[r2SCAN+rVV10] (100)-oriented YLa₂Te₄ surface [I4̄2d], slab: large: adsorption energy of H by the try's functional = -0.64 eV
[r2SCAN] (010)-oriented tetralithium pyrophosphate surface [P1̄]: adsorption energy of H by the try's functional = 2.26 eV